## wurtzite zinc oxide, sulfur incorporated on the oxygen sublattice
DFT (r2SCAN) results
remark: this charge state isn't settled
distance from the S atom to its nearest neighbour, O (charge +2): 1.75 Å
displacement of the S atom from the lattice site (charge +2): 0.49 Å